Simulation summary

We ran r2SCAN+rVV10 on a 5-atom Mg cluster on CH3-terminated Si(111), with one CH3 per top-layer Si atom (lowest-energy structure lying parallel to the surface) (remark: the flat form may be barely stable, or a saddle) and found that its minimum Mg–Mg distance within the cluster is 3.24 Å, its min. distance to a surface hydrogen atom is 3.29 Å, its net atomic charge summed over the cluster, Bader method is 0.19 e, its cluster-projected net spin moment, Hirshfeld scheme is 0.0 Bohr magnetons and its E_adh, frozen free-cluster reference (positive = bound) is 0.75 eV.